Computed values

r2SCAN+rVV10 predicts that tetragonal CdLaSbO in P4/nmm has a modulus of rigidity (G) of 34 GPa and a Young's modulus of elasticity of 88 GPa.

DFT-r2SCAN gives orthorhombic Cd3Lu in Cmcm a modulus of rigidity (G) of 31.8 GPa and a Young's modulus of elasticity of 82 GPa.

r2SCAN+rVV10 predicts that monoclinic La8C11N22I2 in C2/m has a modulus of rigidity (G) of 33 GPa and a Young's modulus of elasticity of 86 GPa.

r2SCAN+rVV10 predicts that triclinic Tl2C15F2 in P1 has a modulus of rigidity (G) of 70 GPa and a Young's modulus of elasticity of 171 GPa.

DFT-r2SCAN gives B2 NiMn in Pm-3m a modulus of rigidity (G) of 70 GPa and a Young's modulus of elasticity of 181 GPa.

DFT-r2SCAN gives BaSiO3 in P212121 a modulus of rigidity (G) of 31 GPa and a Young's modulus of elasticity of 80 GPa.

r2SCAN+rVV10 predicts that triclinic Hg3O6S in P-1 has a modulus of rigidity (G) of 18 GPa and a Young's modulus of elasticity of 48 GPa.

DFT-r2SCAN predicts that hexagonal AuCsSb in P63/mmc has a modulus of rigidity (G) of 12 GPa and a Young's modulus of elasticity of 32 GPa.

DFT-r2SCAN gives C11b PdTi2 a modulus of rigidity (G) of 65 GPa and a Young's modulus of elasticity of 172 GPa.

DFT-r2SCAN gives Gd2CuO4 in I4/mmm a modulus of rigidity (G) of 69 GPa and a Young's modulus of elasticity of 181 GPa.

DFT-r2SCAN predicts that hexagonal Al3CoGd2 in P63/mmc has a modulus of rigidity (G) of 57 GPa and a Young's modulus of elasticity of 139 GPa.

DFT-r2SCAN predicts that tetragonal SnFe2U2 in P4/mbm (spin-restricted) has a modulus of rigidity (G) of 44.1 GPa and a Young's modulus of elasticity of 121 GPa.

r2SCAN+rVV10 predicts that monoclinic ThLaPSe3 in P21/m has a modulus of rigidity (G) of 44 GPa and a Young's modulus of elasticity of 113 GPa.

r2SCAN+rVV10 gives BaTaO2(OH)3 in P1 a modulus of rigidity (G) of 45 GPa and a Young's modulus of elasticity of 113 GPa.

DFT-r2SCAN gives rhombohedral TlRbO2 in R-3m a modulus of rigidity (G) of 29 GPa and a Young's modulus of elasticity of 77 GPa.

DFT-r2SCAN predicts that O3-CrNaO2 has a modulus of rigidity (G) of 91.1 GPa and a Young's modulus of elasticity of 224 GPa.

DFT-r2SCAN predicts that cubic Al4Cu3CaO12 in Im-3 has a modulus of rigidity (G) of 126 GPa and a Young's modulus of elasticity of 318 GPa.

DFT-r2SCAN predicts that monoclinic NaClF4 in C2/m has a modulus of rigidity (G) of 12 GPa and a Young's modulus of elasticity of 32 GPa.

DFT-r2SCAN gives rhombohedral YLa3N4 in R-3m a modulus of rigidity (G) of 80 GPa and a Young's modulus of elasticity of 201 GPa.

DFT-PBE predicts that LuPt2In in Fm-3m has a modulus of rigidity (G) of 28.8 GPa and a Young's modulus of elasticity of 80 GPa.

r2SCAN+rVV10 predicts that BaZrN2 in P4/nmm has a modulus of rigidity (G) of 43 GPa and a Young's modulus of elasticity of 114 GPa.

DFT-r2SCAN predicts that tetragonal OsRb2O4 in I4/mmm has a modulus of rigidity (G) of 36 GPa and a Young's modulus of elasticity of 94 GPa.

DFT-r2SCAN predicts that hexagonal ZnNiLa in P-62m has a modulus of rigidity (G) of 23 GPa and a Young's modulus of elasticity of 64 GPa.

DFT-PBE gives monoclinic Mo3Hf2Ge4 in P21/c a modulus of rigidity (G) of 73 GPa and a Young's modulus of elasticity of 192 GPa.